Computed values

a free-standing Hf0.5Zr0.5O2 slab (parent phase: tetragonal P42/nmc, orientation: (001), cation layers: 6) (indices based on a 3.6 × 3.6 × 5.2 Å unit cell, layered Hf/Zr ordering, 1 adsorbed H2O per face, 26 Å² surface cell) was studied in r2SCAN+rVV10 (remark: not checked against measurements; the film left that phase as it relaxed, and what it became depends on the search; sensitive to the arrangement of H), where its interlayer separation Δz between cation planes 1 and 2 (plane 1 on the higher-vacuum-level side) equals 2.621 Å, its interlayer separation Δz between cation planes 2 and 3 (plane 1 on the higher-vacuum-level side) equals 2.631 Å, its interlayer separation Δz between cation planes 3 and 4 (plane 1 on the higher-vacuum-level side) equals 2.627 Å, its interlayer separation Δz between cation planes 4 and 5 (plane 1 on the higher-vacuum-level side) equals 2.629 Å and its interlayer separation Δz between cation planes 5 and 6 (plane 1 on the higher-vacuum-level side) equals 2.623 Å.
Within r2SCAN+rVV10, a free-standing (101) film of 5 cation layers cut from tetragonal (P42/nmc) ZrO2 (indexed on a 3.6 × 3.6 × 5.2 Å cell, with 4 HF taken up on each face per 45 Å² cell) (remark: not checked against measurements) is found to have a cation interlayer distance d_1,2, counted from the surface and averaged over the two sides of the slab of 2.969 Å and a cation interlayer distance d_2,3, counted from the surface and averaged over the two sides of the slab of 2.970 Å.
Within r2SCAN+rVV10, a free-standing (100) film of 6 cation layers cut from non-polar orthorhombic (Pbcn) HfO2 (indexed on a 4.9 × 5.7 × 5.2 Å cell, with 1 × (O replaced by NH) on each face per 30 Å² cell) (remark: not checked against measurements) is found to have a cation interlayer distance d_1,2, counted from the surface and averaged over the two sides of the slab of 2.199 Å, a cation interlayer distance d_2,3, counted from the surface and averaged over the two sides of the slab of 2.492 Å and a cation interlayer distance d_3,4, counted from the surface and averaged over the two sides of the slab of 2.435 Å.